DFT results

Q: What does TPSS give for CuCrS2 in #166?
A: The electron band mass is 0.84 m0.

Q: What does DFT (r2SCAN) give for CdHg2Zn2S5 in #44 (+1.5% biaxial strain in the (010) plane)?
A: The electron band mass is 0.12 m0.

Q: What does mBJ give for rock salt LiCl in #225 (at 6 GPa)?
A: The electron band mass is 0.48 m0.

Q: What does DFT-PBE give for MgZn2O3 in P3m1 (+1.5% biaxial strain in the (0001) plane)?
A: The electron band mass is 0.21 m0.